DFT results

Within RPBE//rev-vdW-DF2, the reaction MoOCl3* + H* → MoOCl2* + HCl* on Mo(110) precovered with 10.7 H per nm² (1.12 nm² cell) (remark: it may split as it lands; the barrier may be too high, as the path starts above the reactants' lowest state; the path's real top is probably higher; only an estimate, as no saddle converged) is found to have a transition-state energy relative to the separately adsorbed reactants of 1.62 eV.

Within optB88-vdW//rev-vdW-DF2, the reaction Rh(hfac)(CO)2* + O* → Rh(CF3C(O)CC(CF3)O)(CO)2* + OH* on Rh(211) precovered with 5.6 O per nm² (1.78 nm² cell, hfac: hexafluoroacetylacetonate) (remark: the same calculation in rev-vdW-DF2 missed its lab check on clean surfaces' barriers; the layer rearranges into a higher form than its reference, and a lower one may exist) is found to have a transition-state energy relative to the separately adsorbed reactants of 2.15 eV.